Simulation summary

ωB97X-D3(BJ) gives gaseous InH2(NH3)⁻ (singlet, in loosely held pieces, anion of: amminedihydridoindium) a net Hirshfeld charge on the In atom of -0.38 e.